{"compound": "tetragonal Rb2TeO2F4", "space_group": "I4/m, #87", "method": "HISS+SOC", "theoretical direct band gap [eV]": 6.433}
{"compound": "rock-salt lead polonide", "system": "(001) slab, t_film = 9.9 Å", "method": "HSE12s", "theoretical direct band gap [eV]": 0.788}
{"compound": "hexagonal magnesium monoxide", "space_group": "P6_3mc, #186", "system": "(10-10) slab, t_film = 11.3 Å", "method": "HSE03", "theoretical direct band gap [eV]": 3.253, "experiment": "bulk MgO (Fm-3m): band gap 7.77 eV"}
{"compound": "Cs5AuAs2", "space_group": "R-3m", "system": "(11-20) surface, 12.3 Å film", "method": "HSE12", "theoretical direct band gap [eV]": 0.722}
{"compound": "monoclinic PbSnSSe", "space_group": "Cm, #8", "system": "(010) slab, t_film = 4.2 Å", "method": "DFT-PBEsol", "theoretical direct band gap [eV]": 1.479}
{"compound": "rhombohedral ordered ZnS0.5Te0.5", "space_group": "R3m, #160", "system": "(11-20) slab, t_film = 6.1 Å", "method": "WC", "theoretical direct band gap [eV]": 2.015}
{"compound": "rhombohedral ordered Cd0.4Zn0.6S0.4Te0.6", "space_group": "R3m, #160", "system": "(11-20) slab, t_film = 4.2 Å", "method": "DFT-PBEsol", "theoretical direct band gap [eV]": 2.252}
{"compound": "monoclinic Y4AlCl5 (yttrium aluminum chloride)", "space_group": "C2/m, #12", "system": "(010) slab, t_film = 7.5 Å", "method": "DFT (r2SCAN)", "remark": "doubtful: the gap is so narrow that the bands may be crossed or inverted", "theoretical direct band gap [eV]": 0.126}